Computed values

Formula, System, Theory, Remark, Activation barrier from the separately adsorbed reactants [eV]
Langmuir–Hinshelwood step cyclo[C(CHCH₃)CHCHCHCH](a) + O(a) → cyclo[C(CHCH₂)CHCHCHCH](a) + OH(a) over Mo(110), -, r2SCAN+rVV10//rev-vdW-DF2, the same calculation in rev-vdW-DF2 missed its lab check, 1.16
reaction Ru(dmbd)* + O* → Ru* + CH3C(CH2)C(CH2)(CH3)O* on Ru(0001), "dmbd: 2,3-dimethylbutadiene", r2SCAN+rVV10//rev-vdW-DF2, "the same calculation in rev-vdW-DF2 missed its lab check; the saddle is only one stage's, and another may be higher; DFT didn't follow the whole path", 2.73